Simulation summary

| Formula | Space group | Case | Method | Remark | Result |
|---|---|---|---|---|---|
| Ge3SSeTe | Cm | - | LDA | - | calculated direct band gap 0.299 eV |
| Nb2NiAl3 | P63/mmc | (10-10) facet, d_slab = 8.9 Å | r2SCAN | - | calculated E_g 0.00 eV |
| Hf2ZrN | Cmmm | - | SevenNet-l3i5 (machine-learned potential) | - | atomic volume 17.8 Å³/atom |
| CaPtSn | P-62m | - | HSE06 | - | DOS within ~0.2 eV of E_F 0.320 states/eV per atom |
| Ba2ZrRuO6 | I4/mmm | - | r2SCAN | - | a-axis lattice constant 5.795 Å; unit-cell parameter c 8.194 Å |
| D022 NbAl3 | I4/mmm | - | LDA | - | DOS within ~0.4 eV of E_F 0.172 states/eV per atom |
| MgRuO4 | P21/c | (001) surface, 5.0 Å film | MS0 | - | electron affinity 5.25 eV |
| Ti4Ta2MoWAl16 | Pm | - | GAM | doubtful: the cells may differ in a second way, such as a distortion that only some of them made, so their differences needn't come from the stated change | atomic volume 15.3 Å³/atom |
| Pb2SeTe | Pmn21 | (100) surface, 9.1 Å film | HISS | - | E_vac − E_VBM 5.08 eV |
| Cs4CuAg3O4 | Fmm2 | - | HSE06 | - | polycrystalline shear modulus in the Voigt-Reuss-Hill approximation 8.66 GPa; Hill-averaged Young's modulus 23.10 GPa; mixing energy relative to CsAgO and CsCuO in the I4/mmm structure 0.092 meV per atom; ν_VRH 0.335; longitudinal wave speed c_L in a polycrystal 2.634 km/s; transverse elastic wave velocity in the polycrystal 1.313 km/s |
| Sc4SiSe3 | I4/mmm | (100) facet, d_slab = 5.4 Å | SevenNet-0 (machine-learned potential) | - | surface energy σ 0.54 J m⁻² |
| ordered ZnS0.4Te0.6 | I-4m2 | (100) facet, d_slab = 8.2 Å | HSE12s | doubtful: it includes the strain energy of another functional's geometry | surface energy σ 0.30 J m⁻² |